Simulation summary

Task: estimate the MACE-MPA-0 (machine-learned potential) result for La3Co2NiSn3 (P-62m).
Answer: lowest optical phonon frequency at Γ (imaginary shown as negative) 76.92 1/cm

Task: estimate the MACE-MPA-0 (machine-learned potential) result for MgCd4S4Te (I-4m2).
Answer: lowest optical phonon frequency at Γ (imaginary shown as negative) 30.17 1/cm

Task: estimate the r2SCAN result for Hg3SeTe2 (No. 119) (at 2 GPa).
Answer: lowest optical phonon frequency at Γ (imaginary shown as negative) 10.01 1/cm

Task: estimate the PET-MAD-S 1.6 (machine-learned potential) result for Ta6InBi (Pm-3).
Answer: lowest optical phonon frequency at Γ (imaginary shown as negative) 63.88 1/cm